Task: estimate the r2SCAN+D3(BJ)-ATM result for Ca2In4S7O in #160.
Answer: average electronic part of the relative permittivity 5.413 and isotropically averaged refractive index n(λ → ∞) 2.327